(100) AgIBr2 surface [No. 12], 11.0 Å thick layer; DFT-HSE06; E_vac − E_CBM: 4.85 eV
TiSn2O4 [No. 135], Cu-for-Sn substitution, on 1 of 8 sublattice sites; PBEsol+SOC (remark: doubtful); total spin moment per cell: 0.462 μB; maximum local spin moment: 0.238 μB; largest absolute orbital contribution to an atom's magnetic moment: 0.023 μB
Hf8C3N2 [C2/m], B substituting for C (site 2 of 2), 1 in 6; rev-vdW-DF2 (remark: doubtful: it includes the strain energy of another functional's geometry); energy of substitution: 1.08 eV
SnGaZr4C2 [No. 187]; DFT-PBEsol; incompressibility: 140 GPa
Co2NbScSb2 [No. 31]; DFT-r2SCAN; computed minimum vertical band gap: 1.021 eV
Ga3PAs2 [No. 9]; TASK; computed minimum vertical band gap: 1.995 eV
Ga3In4BP8 [No. 3], Pb-for-Ga substitution (site 2 of 3), on 1 of 6 sublattice sites; DFT-r2SCAN; unit cell dimension a: 5.623 Å; b: 11.21 Å; unit cell dimension c: 5.633 Å; ⟨d_NN⟩ (dopant site, 4-fold coordination): 2.618 Å; change in average atomic volume: 2.958 %
ZrV2 [P63/mmc], Ti substituting for V (site 2 of 2), 1 in 24; DFT-PBEsol; density of states within about 0.4 eV of the Fermi energy: 1.586 states/eV per atom
SrHOI [Pnma], (010) surface, 4.2 Å film; r2SCAN+D3(BJ); E_vac − E_CBM: 1.65 eV
corundum-type V2O3 [R-3c], (10-11) surface, 7.9 Å film; BEEF-vdW (remark: doubtful: the cells may be in different spin or electronic states, so their differences needn't come from the stated change); magnetic moment per atom: 0.58 μB/atom
Hf3Zr3GaBi2 [P-62m], (10-10) surface, 6.6 Å film; DFT-HSE06; workfunction: 3.75 eV
(110) AlAs surface, 6.0 Å thick layer; PBEsol+SOC; E_vac − E_CBM: 5.06 eV; vs experiment: AlAs (F-43m): electron affinity = 3.56 eV
(110) Al2RhNb surface [No. 123], 8.3 Å thick layer; DFT (LDA); density of states within about 0.2 eV of the Fermi energy: 0.643 states/eV per atom
PdF3 [No. 167], neutral Pd vacancy, 32-atom supercell, Pd-rich conditions; DFT-r2SCAN (remark: doubtful); defect formation enthalpy ΔH_f: 4.14 eV
IrLa2O5 [No. 82]; HSEsol; density of states within about 0.4 eV of the Fermi energy: 0.043 states/eV per atom; spin polarization near E_F: 39.82 %; maximum local spin moment: 1.289 μB
ZrI2, Cl-for-I substitution (site 1 of 2) in a sheet, on 1 of 24 sublattice sites; DFT-HSE06; unit cell dimension a: 3.717 Å; b: 6.860 Å; thickness between the outermost atoms: 4.455 Å; ⟨d_NN⟩ (dopant site, 3-fold coordination): 2.615 Å; per-atom area change ΔA/A_0: -0.750 %
(101) ZnAg4Ca5 surface [No. 123], 3.6 Å thick layer; DFT-HSE06; workfunction: 3.05 eV
WPt5 [R32], neutral W-on-Pt antisite (next to 9 Pt and 3 W), 24-atom cell; SG4; density of states within about 0.4 eV of the Fermi energy: 0.906 states/eV per atom
(10-11) SnAu2Sb2 surface [No. 166], 10.6 Å thick layer; DFT-r2SCAN; density of states within about 0.2 eV of the Fermi energy: 0.418 states/eV per atom
(100) Ga2CaSiN4 surface [No. 121], 7.4 Å thick layer; DFT-HSE06; ionization potential: 5.96 eV
Al2Ga2P3As [No. 5], neutral Al vacancy, cell size N_atoms = 32; DFT-HSE06; computed largest spacing between adjacent energy levels near the Fermi level: 1.540 eV; computed gap between the highest occupied and lowest unoccupied levels: 0.000 eV
BaPdNiZn [R3m], (11-20) surface, 6.5 Å film; DFT-HSE06; computed VBM–CBM gap: 0.00 eV
TaNbCoSi2 [Imm2]; DFT-r2SCAN; speed of sound (shear waves, polycrystal): 3.925 km s⁻¹; θ_D^el: 538.9 K
In6Mg5Sr, film with its surfaces parallel to the (010) planes, t_film ≈ 7 Å, surface ∥ parent {110}_tet, Ga replacing the outermost In; DFT-r2SCAN; computed VBM–CBM gap: 0.00 eV
Cs4H2FBr [No. 47]; DFT-r2SCAN (remark: doubtful: the cell and its end members may not have kept one structure); mixing energy relative to Cs4H3Br and Cs4F3Br in the Pmmm structure: -10.39 meV atom⁻¹
LaIr2In2 [I4/mmm], (100) surface, 6.4 Å film; vdW-DF-cx; workfunction: 3.85 eV
Fe2Rh2Pt5 [Fmmm]; DFT-r2SCAN; volume per atom: 14.5 Å^3/atom
Ga2SiSe [No. 122]; DFT-PBEsol; m_h* (harmonic average over directions): 0.170 mₑ; arithmetic mean of the Voigt and Reuss shear moduli: 34.38 GPa; VRH-averaged elastic modulus E: 87.02 GPa; c11: 92.19 GPa; c12: 48.55 GPa
(100) CuPd6As surface [No. 139], 10.1 Å thick layer; DFT-HSE06; workfunction: 5.03 eV
(010) Al2Cu2Ni surface [No. 8], 3.5 Å thick layer; DFT-HSE06; workfunction: 4.20 eV
NiCoCaGe2 [No. 119]; optB88-vdW (remark: doubtful: it includes the strain energy of another functional's geometry); formation energy: -0.50 eV atom⁻¹
RuIrCuAl [P4mm], (110) surface, 10.1 Å film; r2SCAN+D3(BJ); density of states within about 0.2 eV of the Fermi energy: 0.744 states/eV per atom